r2SCAN gives KTl2NbO4 [Pmn21] a r2SCAN gap without SOC of 2.54 eV. r2SCAN predicts that bobierrite (Mg<sub>3</sub>(PO<sub>4</sub>)<sub>2</sub>·8H<sub>2</sub>O) has a r2SCAN gap without SOC of 5.80 eV. r2SCAN gives rhombohedral cesium potassium gold phosphide (CsK<sub>2</sub>Au<sub>3</sub>P<sub>2</sub>) [R-3m, rhombohedral] a r2SCAN gap without SOC of 1.35 eV. r2SCAN predicts that orthorhombic cesium gold selenide (CsAuSe) [Cmcm, orthorhombic] has a r2SCAN gap without SOC of 2.08 eV. r2SCAN gives trigonal rubidium sodium zirconium bromide (RbNaZrBr<sub>6</sub>) [P-31c, trigonal] a r2SCAN gap without SOC of 3.38 eV. r2SCAN gives monoclinic PdP<sub>2</sub>O<sub>6</sub> [C2/c, monoclinic] a r2SCAN gap without SOC of 2.12 eV. r2SCAN gives trigonal Ba<sub>2</sub>(OH)<sub>2</sub>ICl [P3m1, trigonal] a r2SCAN gap without SOC of 4.13 eV. r2SCAN gives triclinic C<sub>23</sub>H<sub>22</sub>O<sub>5</sub> [P1, triclinic] a r2SCAN gap without SOC of 2.72 eV. r2SCAN gives SrSnS3 [Cmcm] a r2SCAN gap without SOC of 0.60 eV. r2SCAN gives monoclinic niobium cobalt iridium germanide (Nb<sub>2</sub>CoIrGe<sub>2</sub>) [Pm, monoclinic] a r2SCAN gap without SOC of 0.98 eV. r2SCAN gives monoclinic K<sub>2</sub>In<sub>2</sub>Sb<sub>2</sub>O [C2/m, monoclinic] a r2SCAN gap without SOC of 0.80 eV. r2SCAN gives LiZrIrPb [F-43m] a r2SCAN gap without SOC of 1.65 eV.